## KLiMgSiTe4 (I-4)
HSE results
volume: 32.7 Å³/atom

## monoclinic silicon diselenide (#15)
HSE06+D3 results
calculated band gap: 2.18 eV
expt.: SiSe2 (phase not stated): band gap = 2.4 eV